When a neutral Ni vacancy in Ti-Ru-Ni-Al compound TiRuNiAl (F4̄3m) (supercell of 32 atoms) is calculated with HSEsol, the density of states within about 0.4 eV of the Fermi level is 0.399 states/eV per atom.

We ran HSE06 on Nb substituting for Si in FeSi2 (P4/mmm) (1 in 16) and found that its density of states within about 0.4 eV of the Fermi level is 0.240 states/eV per atom.

We ran r2SCAN+SOC on Hf4Ru7Ge6 (Im-3m) and found that its density of states within about 0.4 eV of the Fermi level is 0.466 states/eV per atom.

When a neutral Ca self-interstitial in Ca₂AlO₄ (calcium aluminum oxide) (I4/mmm) (supercell of 35 atoms) is calculated with LDA, the density of states within about 0.4 eV of the Fermi level is 0.605 states/eV per atom.

We ran BEEF-vdW on the Ni-In-Sn-Bi compound Ni₂InSnBi₂ (P4₂/mcm) and found that its density of states within about 0.4 eV of the Fermi level is 0.509 states/eV per atom.

When Y₃IrPtAgIn₃ (P3) is calculated with LDA, the density of states within about 0.4 eV of the Fermi level is 0.555 states/eV per atom.

When La2Ni4P3 (I-4m2) is calculated with AM05, the density of states within about 0.4 eV of the Fermi level is 0.419 states/eV per atom.

When substitutional Si on the C site (site 2 of 2) in Nb₄WC₂N₃ (P3m1) (dopant: Si, 12.5%) is calculated with TASK, the density of states within about 0.4 eV of the Fermi level is 0.322 states/eV per atom.

When In substituting for Ga in Rh7Ga (Fm-3m) (1 in 4) is calculated with HSE06, the density of states within about 0.4 eV of the Fermi level is 0.654 states/eV per atom.

When substitutional Si on the In site in CsCl-type RhIn (dopant: Si, 3.7%) is calculated with PBEsol, the density of states within about 0.4 eV of the Fermi level is 0.522 states/eV per atom.

When the Mg-Ir-Zn compound Mg₃IrZn₈ (Cm) is calculated with LDA, the density of states within about 0.4 eV of the Fermi level is 0.217 states/eV per atom.

We ran r2SCAN+SOC on a neutral Y vacancy (site 1 of 2) in Y-Au-Ga compound Y₃Au₇Ga₄ (P1̄) (supercell of 28 atoms) and found that its density of states within about 0.4 eV of the Fermi level is 0.428 states/eV per atom.